r2SCAN ΔSCF on r2SCAN+rVV10 geometries run on amorphous SiO2 with 4.1 OH per nm², surface O atom (bonded to H and Si; donating an H bond to O; level with the surface's top heavy atom; one of 2 alike) (remark: its lab check passed, but had no case like this; one small patch, and a learned potential made the glass; the surface is metastable, as it has a lower form) finished: vacuum-referenced O 1s core-level binding energy calibrated against one experimental peak = 537.80 eV, O 1s core-level shift with respect to the substrate line = -0.41 eV, initial-state O 1s chemical shift referenced to the substrate signal = -1.01 eV, final-state term of ΔEB(O 1s) relative to the substrate peak = 0.60 eV
r2SCAN ΔSCF on r2SCAN+rVV10 geometries run on hydroxylated (-111) surface of monoclinic HfO2 with 2.3 terminal and 2.3 bridging OH groups per nm², O atom (bonded to C, and to Hf of the surface) of intact adsorbed benzaldehyde, adsorbate coverage of 0.76 per nm² (remark: its lab check passed, but had no case like this) finished: O 1s core-electron binding energy (CEBE) from the adsorbate-free substrate's vacuum level on a scale anchored to one measured line = 537.97 eV, O 1s core-level shift with respect to the substrate line = 2.77 eV, initial-state O 1s chemical shift referenced to the substrate signal = 2.05 eV, final-state term of ΔEB(O 1s) relative to the substrate peak = 0.72 eV
r2SCAN ΔSCF on r2SCAN+rVV10 geometries run on hydroxylated α-Al2O3(0001) (15.3 bridging OH/nm²), surface O atom (bonded to Al, and to Ti of the adsorbate; accepting an H bond from O; 0.2 Å above the adsorbate-free surface's top heavy atom) beside the adsorbed product of the step O-H* + O-TiCl3* → (O)2TiCl2* + HCl (earlier: TiCl4 binds at O-H and loses Cl as HCl), adsorbate coverage of 0.73 per nm² (remark: its lab check passed, but had no case like this; the product may have lower forms) finished: O 1s core-electron binding energy (CEBE) from the adsorbate-free substrate's vacuum level on a scale anchored to one measured line = 534.46 eV, O 1s core-level shift with respect to the substrate line = 0.22 eV, initial-state O 1s chemical shift referenced to the substrate signal = 0.83 eV, final-state term of ΔEB(O 1s) relative to the substrate peak = -0.61 eV